Computed values

crystal & symmetry & system & theory & remark & result \\
\hline
Pd6RuMn2 & Fmmm & - & N12 & doubtful & density of states within about 0.2 eV of the Fermi energy 1.085 states/eV per atom; spin polarisation near the Fermi level 37.45 %; max. atomic spin moment ms 3.362 Bohr magnetons \\
CaN6 & Fddd & -3.6% biaxial strain in the (100) plane & r²SCAN & - & strain-induced change in total energy 10.84 meV/atom; average in-plane stress (tensile positive) -3.334 GPa \\
C5FeO5 & C2/c & (001) in-plane biaxial strain of +1% & rVV10 & - & strain-induced change in total energy 0.153 meV/atom; average in-plane stress (tensile positive) 0.146 GPa \\
Ni4PtCo4 & I4/mmm & - & MACE-MPA-0 (machine-learned potential) & - & E_f 0.0 eV per atom \\
SnPt7 & Fm-3m & - & WC & - & density of states within about 0.2 eV of the Fermi energy 1.134 states/eV per atom \\
La2V2C3 & C2/m & - & rMS-RPBEl & doubtful: it includes the strain energy of another functional's geometry & E_f -0.3 eV per atom \\
Ca4N2HBr & R-3m & - & SCAN & - & E_f -1.3 eV per atom \\
In4Ti7 & R-3m & - & GGA-PBEsol & - & E_f -0.1 eV per atom \\